First-principles data

crystal; case; theory; remark; result
methyl-functionalized amorphous SiO2 (model of SiOCH) with 2.8 Si-CH3/nm² and 1.4 OH/nm²; reaction Co(CO)3(NO) → Co(CO)2(NO)* + CO, 1.45 nm² slab cell, gas phase at 10 Pa; transition-state theory on rev-vdW-DF2//r²SCAN+rVV10; "this method missed its lab check on sticking probabilities; one patch of a glass that a learned potential made; the slab may have a lower form"; "Arrhenius activation energy for reaction from the adsorbed state (250 °C) 1.42 eV; log10 of the rate constant from the adsorbed state in s⁻¹ at 250 °C -0.2; log10 of the reverse rate constant in s⁻¹ at 250 °C 9.3; log10 of the reaction probability at 250 °C -14.2"
amorphous-phase InGaZnO4; "Zn atom (bonded to 5 O; to 4 O without the defect; 3.89 Å from the defect) at an O vacancy (charge +2; the missing O was bonded to 2 Ga and 1 Zn; nearest metals Zn at 1.9 Å, Ga at 2.1 Å, Ga at 2.7 Å, In at 3.6 Å and Ga at 3.8 Å)"; r2SCAN; "such values missed their lab check; a learned potential made the glass; includes a lasting rearrangement of the glass; the sign means little, as η is near 1"; "electric quadrupole interaction constant C_Q(⁶⁷Zn) 12.8 MHz; asymmetry ηQ of the quadrupole coupling tensor 0.96"
Si(111), with one F on each top Si atom; etch step (*Si)3Si• + NF3(g) → (*Si)3SiF + NF2(g) (the dangling bond taking F from NF3), 1.15 nm² cell; transition-state theory on RPBE//r²SCAN+rVV10; "r2SCAN+rVV10 missed its lab check on barriers; semilocal DFT tends to lower or remove radicals' barriers"; "log10 of the rate in s⁻¹ at which a free site reacts over the barrier with the gas at 1 Torr, 25 °C -1.7; log10 of the rate in s⁻¹ at which a free site reacts over the barrier with the gas at 1 Torr, 250 °C 0.3; log10 of the rate in s⁻¹ at which a free site reacts over the barrier with the gas at 1 Torr, 600 °C 1.5"
CH3CC* dissociation to CH2CC* + H* at the (321) surface of molybdenum; -; rev-vdW-DF2; this method missed its lab check; reaction barrier measured from the adsorbed reactant 0.47 eV
a-HfO2 surface, OH coverage 6.7 nm⁻²; reaction O-H* + AlMe2(OiPr) → O-AlMe(OiPr)* + CH4 (first ligand exchange), surface cell area 1.19 nm²; r²SCAN+rVV10; "not checked against measurements; one patch of a glass that a learned potential made"; "reactant adsorption energy (negative if bound) -2.55 eV; ΔE_rxn from the separated reactants to the separated products -3.24 eV; overall reaction energy at the best site found, separated reactants to separated products -3.91 eV; energy change from separated reactants to products still adsorbed on the surface -3.54 eV; energy needed to release the adsorbed product into the gas phase 0.30 eV"
CHOH* dissociation to HCO* + H* at the (10-11) surface of ruthenium; -; r²SCAN+rVV10//rev-vdW-DF2; the same calculation in rev-vdW-DF2 missed its lab check; reaction barrier measured from the adsorbed reactant 0.68 eV
wurtzite AlN with Sc on 27.1% of the cation sites; (0001) film at -1% biaxial strain, one quasi-random Al35Sc13N48 cell; r²SCAN+rVV10; -; "V/N_cation 22.38 Å³; c/a axial ratio 1.583; internal parameter u averaged over the cell 0.3865; mean of the two in-plane normal stresses (positive in tension) -3.5 GPa"